magnesium zinc indium oxide MgZn₂In₂O₆ [R3m], +1% (112̄0) biaxial strain / MACE-MPA-0 (machine-learned potential) / volume 13.4 Å³/atom
La-Pb compound LaPb₂ [I4₁/amd] / DFT (LDA) (remark: without LO-TO splitting) / highest zone-center phonon frequency 128 cm-1
Ti-Mo-Pd compound Ti₂MoPd [P4/mmm] / N12 / resistivity times mean free path, ρλ (in the basal plane) 11.19 10⁻¹⁶ Ω m² / resistivity times mean free path, ρλ (along c) 16.36 10⁻¹⁶ Ω m²
mazorite (Ba₃P₂O₈), under +4.5% shear between [11̄00] and [112̄0] / DFT-PBEsol / static dielectric constant 15.7